First-principles data

When a surface Al atom (bonded to 3 N and F; 1.8 Å below the adsorbate-free surface's top heavy atom) beside intact adsorbed TiCl4 on F/AlN(0001) at θ = 0.75 F per surface Al (coverage 1.00 per nm²) is calculated with r²SCAN ΔSCF on r²SCAN+rVV10 geometries (remark: its lab check passed, but had no case like this; the slab has an unscreened polarization field; the slab's own field lowers the top's lines by roughly 0.55 eV against the substrate's; its calibration, in a metal, may not carry over; a bond of the surface opens), the Al 2p3/2 binding energy (referenced to the vacuum level of the adsorbate-free surface, calibrated to one measured line) is 80.91 eV.
When a surface Al atom (bonded to 5 O; 3.0 Å below the adsorbate-free surface's top heavy atom) beside reacted InMe3 (split into C2H6In (on O) and CH3 (on Al)) on bare non-crystalline Al2O3 (coverage 0.90 per nm²) is calculated with PBEsol ΔSCF on r²SCAN+rVV10 geometries (remark: its lab check passed, but had no case like this; one small patch, and a learned potential made the glass; its calibration, in a metal, may not carry over; other products may be lower), the Al 2p3/2 binding energy (referenced to the vacuum level of the adsorbate-free surface, calibrated to one measured line) is 79.78 eV.
We ran r²SCAN ΔSCF on r²SCAN+rVV10 geometries on a surface Al atom (bonded to 7 Al, and to C of the adsorbate; 0.2 Å above the adsorbate-free surface's top heavy atom) beside the adsorbed product of the step OMe* → H2C=O* + H* (earlier: OMe is adsorbed alone) on clean Al(111) (coverage 0.91 per nm²) (remark: its lab check passed, but had no case like this; the product may have lower forms) and found that its E_B(Al 2p3/2) (E_F = 0, calibrated to one experimental line) is 72.69 eV, its Al 2p3/2 chemical shift referenced to the substrate's own Al 2p3/2 line is 0.03 eV, its Al 2p3/2 XPS shift due to initial-state effects, measured from the substrate's own peak is -0.09 eV and its final-state (screening) contribution to the Al 2p3/2 binding energy shift from the substrate line is 0.12 eV.